First-principles data

A dilute P solute in PdGe2 (Cmce) was studied in r2SCAN meta-GGA, where its P solution enthalpy equals 0.33 eV, its heat of solution of phosphorus at its solubility limit equals 0.66 eV, its P-induced volume change per dopant atom equals -1.7 Å³ and its excess of the dissolution enthalpy at saturation over its element-referenced value equals 0.33 eV.
A dilute P solute in ordered NiGe0.5Si1.5 (P4/nmm) was studied in r2SCAN meta-GGA, where its P solution enthalpy equals 0.16 eV, its heat of solution of phosphorus at its solubility limit equals 0.47 eV, its P-induced volume change per dopant atom equals -1.2 Å³ and its excess of the dissolution enthalpy at saturation over its element-referenced value equals 0.31 eV.